Computed values

At the LDA level, CdZnS₂ (P3m1) (biaxially strained by +1% in the (0001) plane) shows a theoretical band gap of 1.24 eV. At the PBE level, AlBAsSb (R3m) (-0.75% biaxial strain in the (0001) plane) shows a theoretical band gap of 0.00 eV. At the rev-vdW-DF2 level, orthorhombic tin(II) sulfide (Pnma) (+0.5% [001] uniaxial strain) shows a theoretical band gap of 0.80 eV. When unstrained SnS (herzenbergite, Pnma) is measured, the band gap is 1.1 eV (indirect). According to HSE06@PBE, GeSi3O8 (Immm) (+3% biaxial strain in the (010) plane) has a theoretical band gap of 4.91 eV.